First-principles data

crystal  case  functional  remark  result
monoclinic (P21/c) Hf0.5Zr0.5O2  clamped to the polar phase's (001) plane at -1% biaxial strain, in its own lowest orientation, one quasi-random Hf16Zr16O64 cell  r2SCAN+rVV10  -  mean Born effective charge of Hf 5.19 e; mean Born effective charge of Zr 5.26 e; mean Born effective charge of O -2.61 e
ferroelectric orthorhombic (Pca2_1) HfO₂ with 3.12% uncompensated oxygen vacancies (per O site)  (111) film at 0% biaxial strain, Hf32O62 cell  r2SCAN+rVV10  -  mean Born effective charge of Hf 5.13 e; mean Born effective charge of O -2.65 e
HfO₂ in space group Pca2₁ (No. 29)  (101) film at 0% biaxial strain  r2SCAN+rVV10  -  mean Born effective charge of Hf 5.20 e; mean Born effective charge of O -2.60 e
polar orthorhombic (Pca21) Hf0.5Zr0.5O2 with uncompensated vacancies on 3.12% of the O sites  (111) film at +2% biaxial strain, one quasi-random Hf16Zr16O62 cell  r2SCAN+rVV10  -  mean Born effective charge of Hf 5.29 e; mean Born effective charge of Zr 5.12 e; mean Born effective charge of O -2.69 e
monoclinic (P21/c) HfO2 with N on 3.12% of the anion sites and compensating vacancies on 1.56% of the O sites  clamped to the polar phase's (001) plane at +2% biaxial strain, in its own lowest orientation, Hf32O61N2 cell  r2SCAN+rVV10  -  mean Born effective charge of Hf 5.10 e; mean Born effective charge of N -3.09 e; mean Born effective charge of O -2.58 e
monoclinic Hf₀.₅Zr₀.₅O₂, space group P21/c, anion-doped with nitrogen (3.12% of anion sites) and containing 1.56% compensating oxygen vacancies  clamped to the polar phase's (001) plane at 0% biaxial strain, in its own lowest orientation, one quasi-random Hf16Zr16O61N2 cell  r2SCAN+rVV10  -  mean Born effective charge of Hf 5.13 e; mean Born effective charge of Zr 5.23 e; mean Born effective charge of O -2.61 e; mean Born effective charge of N -3.12 e
defective monoclinic Hf₀.₅Zr₀.₅O₂ (P21/c) containing non-charge-compensated O vacancies, 1.56% of O sites  stress-free, one quasi-random Hf16Zr16O63 cell  r2SCAN+rVV10  -  mean Born effective charge of Hf 5.23 e; mean Born effective charge of Zr 5.13 e; mean Born effective charge of O -2.63 e
defective monoclinic Hf₀.₅Zr₀.₅O₂ (P21/c) containing non-charge-compensated O vacancies, 1.56% of O sites  clamped to the polar phase's (111) plane at 0% biaxial strain, in its own lowest orientation, one quasi-random Hf16Zr16O63 cell  r2SCAN+rVV10  the monoclinic phase is strongly distorted  mean Born effective charge of Hf 5.28 e; mean Born effective charge of Zr 5.18 e; mean Born effective charge of O -2.66 e